Calculated properties

r2SCAN predicts that Fe3 Pt4 V2 (No. 12) has an electronic density of states at the Fermi level N(E_F) of 0.51 per eV per atom.

r2SCAN predicts that B4 Np1 (No. 127) has a total magnetic moment per atom of 0.0 μB per atom.

r2SCAN shifted to the HSE06 gap gives Pr3ReO7 (Cmcm) a zero-frequency electronic refractive index of 2.23, an ε_∞ of 4.96, an index of refraction at 589 nm of 2.14, a double refraction at long wavelengths of 0.084, a 589 nm birefringence of 0.619 and a direct absorption onset at α = 1 μm⁻¹ of 1.75 eV.

r2SCAN gives Ba2PdCuP2 (P-6m2) a mean atomic volume of 24 A^3/atom.

r2SCAN predicts that Al1 Co4 Se8 (No. 216) has an electronic density of states at the Fermi level N(E_F) of 0.82 per eV per atom.

r2SCAN gives Cu4 Pd1 Ti1 (No. 216) a d_NN(Cu–Cu) of 2.38 angstrom, a shortest Pd–Cu bond length of 2.79 angstrom and a shortest Ti–Cu bond length of 2.79 angstrom.

r2SCAN+rVV10 gives C5H4CoNO3P (No. 14) an E_form of -0.6 eV per atom.

r2SCAN predicts that Fe3 Pd1 Pt12 (No. 123) has a total magnetic moment per atom of 0.9 μB per atom.